Simulation summary

[r2SCAN+rVV10 with HSE06 band edges] CuGaS2(110)/ScTaO4(110) heterostructure: valence offset (film less substrate) = 3.02 eV, conduction offset (film less substrate) = -0.59 eV
[r2SCAN+rVV10 with HSE06 band edges] La2O2Te(103)/CsN3(112) heterostructure: valence offset (film less substrate) = 2.58 eV, conduction offset (film less substrate) = -0.21 eV
[r2SCAN+rVV10 with HSE06 band edges] Pnma BaCu2Se2(001) on I-42m Ag2BaGeS4(110): valence offset (film less substrate) = -0.20 eV, conduction offset (film less substrate) = -0.13 eV
[r2SCAN+rVV10 with dielectric-dependent hybrid r2SCAN band edges] AlGaAs2(001) [zincblende (100)]/CuBr(100) heterostructure, fit 2 (remark: not checked against measurements): valence offset (film less substrate) = 0.21 eV, conduction offset (film less substrate) = -0.61 eV
[r2SCAN+rVV10 with HSE06 band edges] Pnnm FeP2(001) on C2/c Nb2O5(100): valence offset (film less substrate) = 2.68 eV, conduction offset (film less substrate) = 0.19 eV
[r2SCAN+rVV10 with HSE06 band edges] InP(100)/cubic CuI(100) heterostructure, fit 2 (remark: not checked against measurements): valence offset (film less substrate) = -0.68 eV, conduction offset (film less substrate) = -1.85 eV
[r2SCAN+rVV10 with HSE06 band edges] Imma Zn2SnO4(101) [spinel (111)] on R-3 CaSnO3(01-12): valence offset (film less substrate) = 0.68 eV, conduction offset (film less substrate) = -1.30 eV
[r2SCAN+rVV10 with HSE06 band edges] CaSc2O4(001)/CdTe(110) heterostructure: valence offset (film less substrate) = -1.91 eV, conduction offset (film less substrate) = 2.00 eV